First-principles data

r2SCAN+U and HSE06 predicts that Na$_2$BaCoV$_2$O$_8$ in P-3 has a high-frequency dielectric constant ε$_∞$ of 3.52, an ionic dielectric constant of 8.06, a refr. index of 1.88, a Δn of 0.035, an optical reflectivity at photon energies below E$_g$ of 0.093 and an optical polarizability of 20.3 Å³ per formula unit.
DFT-r2SCAN gives LaPd$_2$Ga$_2$ in P4/nmm a phonon free energy F$_{ph}$(50 K) of 21 meV atom⁻¹, a phonon free energy F$_{ph}$(100 K) of 15 meV atom⁻¹, a phonon free energy F$_{ph}$(200 K) of -12 meV atom⁻¹, a phonon free energy F$_{ph}$(298 K) of -50 meV atom⁻¹, a phonon free energy F$_{ph}$(600 K) of -211 meV atom⁻¹ and a phonon free energy F$_{ph}$(1000 K) of -485 meV atom⁻¹.
DFT-r2SCAN gives RbCr5Se8 in C2/m (remark: without LO-TO splitting) a highest Γ-point phonon frequency of 295 cm^-1.
DFT-r2SCAN predicts that germanium(II) iodide in P6$_3$mc has an ordinary refractive index of 2.874 and a n$_c$ of 2.292.
DFT-r2SCAN predicts that SnTeO$_4$ in Pnc2 (remark: has imaginary modes; without LO-TO splitting) has a highest Γ-point phonon frequency of 673 cm^-1.
r2SCAN+rVV10 gives Ba$_2$ScAlTe$_5$ in Cmc2$_1$ (at 300 K) a phonon thermal conductivity (κ$_{ph}$) of 1.4 W m⁻¹ K⁻¹, an isotopically pure lattice thermal conductivity of 1.4 W m⁻¹ K⁻¹, a κ$_{ph}$ with boundary scattering for 100 nm grains of 1.1 W m⁻¹ K⁻¹, a phononic thermal diffusivity of 1.2 mm²/s, a volumetric specific heat at constant volume of 1.16 MJ/(m³ K) and a specific-heat-weighted anharmonic phonon linewidth in percent of frequency of 1.7.
DFT-r2SCAN predicts that La$_3$WO$_6$(BO$_3$) in P6$_3$ (remark: signs depend on the cell's orientation) has a Pockels coefficient r$_{33}$ of 3.04 pm/V, a Pockels coefficient r$_{13}$ of -0.38 pm/V, a Pockels coefficient r$_{51}$ of -0.25 pm/V and a Pockels coefficient r$_{41}$ of 0.14 pm/V.
HSE06 with spin–orbit coupling predicts that negative charge carriers (e⁻) in CaGeF$_6$ in R-3 has a maximum power factor divided by relaxation time at 300 K of 3.3 ×10¹⁰ W/(m K² s), a maximum power factor divided by relaxation time at 600 K of 9.2 ×10¹⁰ W/(m K² s) and a maximum power factor divided by relaxation time at 900 K of 16 ×10¹⁰ W/(m K² s).
DFT-r2SCAN predicts that MnPt$_2$ in I4$_1$/amd has a percent change in lattice parameter a per 1% change in volume of 0.32 and a percent change in lattice parameter c per 1% change in volume of 0.35.
r2SCAN+rVV10 predicts that thallium lead triiodide in Cmcm has a nearest-neighbour bond length d(Pb–I) of 3.19 angstrom and a nearest-neighbour bond length d(Tl–I) of 3.45 angstrom.
HSE06 with spin–orbit coupling gives BaPdTe in I41md a thermopower of the undoped material at 600 K assuming DOS-proportional scattering of 805 μV/K and a thermopower of the undoped material at 900 K assuming DOS-proportional scattering of 514 μV/K.
HSE06 with spin–orbit coupling predicts that electrons in Ba2TeSe5 in Cm has a Seebeck coefficient at 900 K and a carrier concentration of 1e+18 cm⁻³ of -558 μV/K, a Seebeck coefficient at 900 K and a carrier concentration of 1e+19 cm⁻³ of -388 μV/K, a Seebeck coefficient at 900 K and a carrier concentration of 1e+20 cm⁻³ of -221 μV/K and a Seebeck coefficient at 900 K and a carrier concentration of 1e+21 cm⁻³ of -115 μV/K.
r2SCAN+U and HSE06 gives CoSeO4·H2O in C2/c, No. 15 a high-frequency dielectric constant ε$_∞$ of 2.92, an ionic dielectric constant of 3.54, a refr. index of 1.71, a Δn of 0.098, an optical reflectivity at photon energies below E$_g$ of 0.068 and an optical polarizability of 8.96 Å³ per formula unit.
r2SCAN with spin–orbit coupling gives negative charge carriers (e⁻) in Tm(OH)$_2$Cl in P2$_1$/m a Seebeck coefficient at 600 K and a carrier concentration of 1e+18 cm⁻³ of -596 μV/K, a Seebeck coefficient at 600 K and a carrier concentration of 1e+19 cm⁻³ of -398 μV/K, a Seebeck coefficient at 600 K and a carrier concentration of 1e+20 cm⁻³ of -210 μV/K and a Seebeck coefficient at 600 K and a carrier concentration of 1e+21 cm⁻³ of -75 μV/K.
DFT-r2SCAN gives AuAsOS in P2$_1$ a high-frequency dielectric constant ε$_∞$ of 5.21, an ionic dielectric constant of 1.78, a refr. index of 2.28, a Δn of 0.250, an optical reflectivity at photon energies below E$_g$ of 0.153 and an optical polarizability of 12.8 Å³ per formula unit.
DFT-r2SCAN predicts that Cs2Li14Pb3O14 in Immm has a maximum phonon frequency of 693 cm^-1, a highest zone-centre LO frequency of 679 cm^-1, an average phonon frequency ⟨ω⟩ of 356 cm^-1, a Debye temperature from the mean phonon frequency of 683 K, a largest phonon DOS gap of 0 cm^-1 and a ZPE of 66.2 meV atom⁻¹.